compound & space group & system & experiment & method & remark & specific surface energy [J/m²] \\
\hline
Ge$_2$Se$_3$Sn(11$\bar{2}$0) surface & P3m1 & 8.0 Å thick film & - & rSCAN & doubtful: it includes the strain energy of another functional's geometry & 0.1 \\
N$_2$TiZr(010) surface & Pmmn & 8.8 Å thick film & - & r2SCAN+rVV10 & doubtful: it includes the strain energy of another functional's geometry & 1.7 \\
AlBaSi(11$\bar{2}$0) surface & P$\bar{6}$m2 & 10.7 Å thick film & - & PET-MAD-S 1.6 (machine-learned potential) & - & 0.9 \\
cristobalite silicon(IV) oxide(100) surface & P4$_1$2$_1$2 & 7.4 Å thick film & SiO2 (amorphous): mean surface energy = 0.26 J/m² (siloxane (Si-O-Si) surface) & MACE-MPA-0 (machine-learned potential) & - & 0.5 \\